- Cu1 Ni2 O4 (space group Fd3̄m): r2SCAN meta-GGA decomposition energy per O₂ released 1.43 eV per molecule, weight fraction released as O₂ in the first step 2.3 %